DFT results

| compound | space group | case | theory | remark | result | experiment |
|---|---|---|---|---|---|---|
| D022 tantalum trialuminide | I4/mmm, no. 139 | at 6 GPa | r²SCAN | doubtful | resistivity from phonons at 300 K (in the basal plane) 18.88 μΩ cm; resistivity from phonons at 300 K (along c) 20.37 μΩ cm; electron-phonon coupling constant λ 0.092; electrons' mean free path at 300 K 40.50 nm | TaAl3 (I4/mmm) at ambient pressure: resistivity = 141.9 μΩ cm |
| InScN2 | P3m1, no. 156 | - | LDA | doubtful | hole mass (harmonic mean over directions) 0.645 m_e | - |